Computed values

When the junction between GaSb and InxGa1−xAs (x = 0.875), (110) orientation, at the in-plane lattice constant of In0.625Al0.375As is calculated with HSE06 + SOC, the CBO (second layer relative to the first layer) is -0.802 eV, the VBO (first layer relative to the second layer) is 0.716 eV, the computed band gap of the first layer is 0.485 eV and the computed band gap of the second layer is 0.399 eV.

When P3121 Se(10-10) on P212121 As2O5(101) is calculated with r²SCAN+rVV10 with HSE06 band edges, the VBO (film relative to the substrate) is 2.49 eV and the CBO (film relative to the substrate) is 0.278 eV.

When Ta3C2 (No. 166) is calculated with DFT (r2SCAN), the formation enthalpy is -0.71 eV per atom.

When a Co2MnSi(110)/NaCl(110) stack is calculated with r²SCAN+rVV10 with HSE06 band edges (remark: this method failed a lab check: a barrier's change between two metals on one substrate), the n-type SBH is 2.17 eV and the p-type SBH is 4.52 eV.

We ran r²SCAN+rVV10 with HSE06 band edges on the monolayer BiOBr/Nb2CS2 interface (remark: this method failed a lab check: a barrier's change between two contacts, against spectra) and found that its n-type SBH is 0.832 eV and its p-type SBH is 2.28 eV.

When β-NaFeO2-type cadmium germanium nitride is calculated with derived from HSE06 and from an estimate of the branch point (r²SCAN), the shifted branch point energy E_BP above the conduction band edge is -0.02 eV.

When MgF2(100)/YFeO3(001) is calculated with r²SCAN+rVV10 with HSE06 band edges, the VBO (film relative to the substrate) is -3.44 eV and the CBO (film relative to the substrate) is 2.56 eV.

When the Pt3Sn(111)–WO3(−101) interface is calculated with r²SCAN+rVV10 (remark: this method failed a lab check: a work of adhesion's change between two substrates), the interface separation energy is 0.490 J m⁻², the min(W_sep, 2γ_metal) is 0.494 J m⁻² and the equilibrium wetting angle θ_eq is 135 °.

We ran r²SCAN+rVV10 on BaO(100) grown on SnO(001) and found that its work of separation per unit area is 0.305 J m⁻², its minimum distance across the interface d_min is 4.05 Å and its potential step due to the interface dipole is -0.902 eV.

When I4/mmm Ba3In2O6(001) on I-42m Cu2CdGeTe4(001) is calculated with r²SCAN+rVV10 with HSE06 band edges, the VBO (film relative to the substrate) is -1.65 eV and the CBO (film relative to the substrate) is -0.0599 eV.

We ran DFT (r2SCAN) on MgCa2TeO6 (No. 14) (partner: Ag(111)) and found that its adhesion work on the Ag(111) surface (r2SCAN meta-GGA) is 0.62 J m⁻².

When Pd2Si(10-10) grown on HgCdO2(100) is calculated with r²SCAN+rVV10, the minimum distance across the interface d_min is 1.63 Å and the potential step due to the interface dipole is -0.223 eV.

When the (2 2 1) face of Ir6TaEr (No. 123) is calculated with DFT (r2SCAN), the E_surf is 2.50 J m⁻².

When lanthanum nickel carbide (LaNiC2) (No. 38) is calculated with DFT (r2SCAN), the mass per unit volume is 6.61 g/cc, the energy above the convex hull of competing phases is -33 meV/atom, the atomisation energy per atom is 6.30 eV per atom and the density of states at the Fermi level is 0.51 per eV per atom.

When Fm-3m CaF2(111) on Pnma Cd2GeAs4(100) is calculated with r²SCAN+rVV10, the work of separation per unit area is 0.281 J m⁻², the minimum distance across the interface d_min is 2.91 Å and the potential step due to the interface dipole is -0.156 eV.

When P-3m1 MgI2(0001) on I4/m Ga2Te5(100) is calculated with r²SCAN+rVV10, the work of separation per unit area is 0.162 J m⁻², the minimum distance across the interface d_min is 3.93 Å and the potential step due to the interface dipole is -0.117 eV.

We ran r²SCAN+rVV10 on Ni(001) on CuAlO2(01−12) (delafossite structure) and found that its interfacial distance is 1.64 Å.

When CaF2(111) grown on AgAuF4(112) is calculated with r²SCAN+rVV10, the work of separation per unit area is 0.632 J m⁻², the minimum distance across the interface d_min is 2.29 Å and the potential step due to the interface dipole is -0.934 eV.

When RbF(100) grown on PbTe(100) is calculated with r²SCAN+rVV10, the work of separation per unit area is 0.247 J m⁻², the minimum distance across the interface d_min is 2.38 Å and the potential step due to the interface dipole is -1.28 eV.

When the junction between NaSbO3 and Ba0.5Sr0.5Ti0.25Ge0.75O3, (001) orientation, at the in-plane lattice constant of SrTiO3 is calculated with a dielectric-dependent hybrid + SOC (remark: this method failed a lab check: barrier for electrons), the CBO (second layer relative to the first layer) is 1.44 eV.

We ran r²SCAN+rVV10 with HSE06 band edges on BaO(100)/tetragonal BaTiO3(100) and found that its VBO (film relative to the substrate) is 0.102 eV and its CBO (film relative to the substrate) is 0.0441 eV.

We ran r²SCAN+rVV10 with HSE06 band edges on a WN(10-12)/MgO(100) stack, lattice match 2 (remark: this method failed a lab check: a barrier's change between two metals on one substrate) and found that its n-type SBH is 2.79 eV and its p-type SBH is 3.90 eV.

When Imma SiB3(010) on P4/nmm LaSF(001) is calculated with r²SCAN+rVV10 with HSE06 band edges, the VBO (film relative to the substrate) is 1.50 eV and the CBO (film relative to the substrate) is 1.33 eV.

When the Au(001)–rutile-structured TiO2(110) interface is calculated with r²SCAN+rVV10, the interfacial distance is 1.93 Å.

We ran r²SCAN+rVV10 with HSE06 band edges on RbF(100)/Cu2CdGeSe4(001) and found that its VBO (film relative to the substrate) is -4.00 eV and its CBO (film relative to the substrate) is 2.91 eV.

We ran r²SCAN+rVV10 on hexagonal GaN(10-10) grown on TaBO4(110) and found that its work of separation per unit area is 1.12 J m⁻² and its minimum distance across the interface d_min is 2.00 Å.

When sphalerite (zinc sulphide) is calculated with hybrid DFT (HSE06), the computed electronic band gap is 3.38 eV. Experimentally, ZnS (F-43m) has a band gap of 3.54 eV (sphalerite, 298 K).

When CdCl2(0001) grown on TlInS2(0001) is calculated with r²SCAN+rVV10, the work of separation per unit area is 0.160 J m⁻², the minimum distance across the interface d_min is 3.75 Å and the potential step due to the interface dipole is -0.126 eV.

We ran r²SCAN+rVV10 on In(001) grown on Cd2GeAs4(001) (remark: this method failed a lab check: work of separation) and found that its work of separation per unit area is 0.670 J m⁻².

When Si0.7Al0.3O1.85 deposited on 4H-SiC is calculated with dielectric-dependent PBE0 (remark: a learned potential made the glass), the computed energy gap of the insulator is 8.94 eV.

When Ir(111) grown on Pt(111) is calculated with r²SCAN+rVV10, the work of separation per unit area is 5.09 J m⁻², the minimum distance across the interface d_min is 2.73 Å and the contact potential difference Φ(film) − Φ(substrate) is -0.275 eV.

When the (4 1 0) face of Rh4ScSi2 (No. 62) is calculated with DFT (r2SCAN), the vacuum work function is 4.57 eV.